- B1 Ga1 In1 P3(010) in Cm, monoclinic, 7.3 Å film: HSE06 electron affinity 4.28 eV
- As1 Ca2 H1(100) in P4/nmm, tetragonal, 4.4 Å film: PBEsol electron affinity 1.72 eV
- Rb3Bi, (110) film, about 10 Å thick, with K for the outermost Rb: r²SCAN electron affinity 2.71 eV
- tungsten telluride W₃Te₄ in R3̄, rhombohedral, (0001) slab, 7.8 Å film: r²SCAN electron affinity 4.54 eV
- Cd1 Pb2 Se2 Te1(010) in Immm, orthorhombic, 9.1 Å film: PBEsol electron affinity 4.04 eV
- S4 Sb6 Te5 in C2/m, monoclinic, two-dimensional (2D) nanosheet, 2 layers: HSE06+D3 electron affinity 4.60 eV
- mercury zinc telluride Hg₃Zn₂Te₅ in Imm2, orthorhombic, (100) slab, 6.7 Å film: HSE12 electron affinity 3.60 eV
- InAlTe2 in R3m, (11-20) surface, 4.1 Å film: HSE06 (remark: doubtful: this k-mesh is coarse for a metal) electron affinity 4.46 eV
- lutetium copper oxide LuCuO₃ in Pnma, orthorhombic, (100) slab, 9.1 Å film: r²SCAN electron affinity 5.76 eV
- indium gallium phosphide InGaP₂ in P3m1, trigonal, (112̄0) slab, 8.0 Å film: r²SCAN+D4 electron affinity 3.68 eV
- strontium calcium germanide SrCa₃Ge₂ in Pmc2₁, orthorhombic, (110) slab, 8.5 Å film: PBEsol electron affinity 2.39 eV
- In2GaTeSe2, sheet: PBEsol (remark: doubtful) electron affinity 4.06 eV
- vanadium niobium oxide VNbO₄ in I4₁/a, tetragonal, (001) slab, 5.1 Å film: r²SCAN electron affinity 4.81 eV
- F3 Ge1 K1(100) in P2₁/m, monoclinic, 13.5 Å film: sX-LDA electron affinity 1.50 eV
- Al2MoO6 in P42/mnm, (100) surface, 6.7 Å film: MS1 electron affinity 6.33 eV
- magnesium mercury telluride MgHg₂Te₃ in Cmc2₁, orthorhombic, (100) slab, 20.6 Å film: HISS electron affinity 4.16 eV
- Cd5 Se2 Te3(100) in Imm2, orthorhombic, 4.5 Å film: HSE06 electron affinity 3.29 eV
- La2Mn2O3Se2 in I4/mmm, (100) surface, 4.0 Å film: WC (remark: not the ground state) electron affinity 3.69 eV
- RbNa2TaSe4 in I-42m, (100) surface, 15.1 Å film: LDA electron affinity 4.07 eV
- Cl7 Nb3 Te1 in P3̄m1, trigonal, two-dimensional (2D) nanosheet, 2 layers: HSE06+D3(BJ) electron affinity 4.12 eV
- calcium oxide CaO₂ in Pna2₁, orthorhombic, (010) slab, 7.2 Å film: HSE06 electron affinity 1.20 eV
- O3 Pd1 Se1, two-dimensional (2D) nanosheet: r²SCAN+rVV10 electron affinity 4.38 eV
- wolframite-type GaTaO₄(001), 9.9 Å film: PBEsol electron affinity 4.09 eV
- As1 Ga2 In1 Sb2(010) in Cm, monoclinic, 4.3 Å film: PBEsol electron affinity 3.84 eV